LAK on r2SCAN geometries gives an O atom (bonded to 1 Ga and 2 Zn; 3.97 Å from the defect) at interstitial H (charge -1; as a hydroxyl; nearest metals Zn at 2.5 Å, In at 2.8 Å, In at 3.0 Å, In at 3.1 Å and Zn at 3.2 Å) in amorphous In-Ga-Zn-O (In:Ga:Zn = 2:1:2) (remark: such values missed their lab check; a learned potential made the glass; metals trap two of the electrons, and in HSE06 such forms are almost never as stable as charge +1) a quadrupole coupling C_Q of ¹⁷O of 3.92 MHz.
rev-vdW-DF2 gives an ordered monolayer of the thiol C6HF5S (R-SH → RS* + H*, R = pentafluorophenyl, H* on a surface anion) on bare m-WO$_{3}$(001) surface (grafting density 3.69 molecules/nm², 2 per simulation cell) (remark: not checked against measurements; protons moved, so the layer isn't quite the equation's product) a reaction energy per molecule (from the uncoated surface and the gas, negative if favourable) of -0.91 eV and a reaction energy per area (from the uncoated surface and the gas, negative if favourable) of -3.3 eV/nm².